Calculated properties

C12H4F4Cl2O2 (P-1, triclinic) by LDA => harmonic mean of the directional hole effective masses 2.553 m_e
BiSF (P3m1, trigonal) by r²SCAN+D3(BJ) => harmonic mean of the directional hole effective masses 0.907 m_e, median photon energy of the optical transitions 4.909 eV
C4H12Br4FeAs (F-43m, cubic), at a pressure of 2 GPa by HSE06+D3 => harmonic mean of the directional hole effective masses 0.877 m_e, largest local spin magnetic moment μ_spin 3.929 μB
C5H5BrClN (Pca21) by r²SCAN+D3(BJ) (remark: doubtful) => harmonic mean of the directional hole effective masses 4.459 m_e
Sn8TeO7 (Cm, monoclinic) by r²SCAN+rVV10 => harmonic mean of the directional hole effective masses 0.817 m_e
BiNa2Cs (Fm-3m, cubic) by OFR2 => harmonic mean of the directional hole effective masses 0.137 m_e
In4Al3As4P3 (R3m), at 1.5 GPa by r2SCAN => harmonic mean of the directional hole effective masses 0.228 m_e
BaCdAsF (P4/nmm), +0.75% uniaxial strain along [001] by r2SCAN => harmonic mean of the directional hole effective masses 0.423 m_e
Cd4BeSe3Te2 (Imm2, orthorhombic) by r2SCAN => harmonic mean of the directional hole effective masses 0.261 m_e
Hf4Se2TeS5 (Cm, monoclinic) by r²SCAN+rVV10 => harmonic mean of the directional hole effective masses 0.314 m_e, GH 23.26 GPa, Young's modulus (Voigt–Reuss–Hill average) 56.55 GPa, Poisson's ratio νH in the Hill approximation 0.216
Mg4PbS3Se2 (Imm2, orthorhombic), at the lattice parameters of PbCd4S3Se2 by r2SCAN => harmonic mean of the directional hole effective masses 2.674 m_e
CsScTe2O8 (P-3m1, trigonal), at the lattice parameters of ScCsSe2O8 by PBEsol (remark: doubtful) => harmonic mean of the directional hole effective masses 2.787 m_e